{"formula": "monoclinic PtZrS4", "sg": "No. 10", "case": "under uniaxial strain of -1.2% in the [010] direction", "xc": "PBE+D3(BJ)", "energy relative to the unstrained cell [meV/atom]": 1.370, "uniaxial stress, positive in tension [GPa]": -1.813}
{"formula": "tetragonal CuPO2", "sg": "No. 99", "xc": "DFT (PBEsol)", "density [g/cm³]": 5.069, "mean distance to the nearest neighbour [Å]": 1.957, "lattice constant a [Å]": 3.913, "lattice constant c [Å]": 2.707, "mean distance from the P site to its 4 nearest neighbours [Å]": 1.956}
{"formula": "hexagonal ordered Ti0.5Zr0.5N", "sg": "No. 187", "xc": "DFT (PBE)", "volume [Å³/atom]": 11.0}
{"formula": "SbI3Cl8", "sg": "P-1", "xc": "r2SCAN+D3(BJ)-ATM", "remark": "doubtful", "hole mass (harmonic mean over directions) [m_e]": 3.567}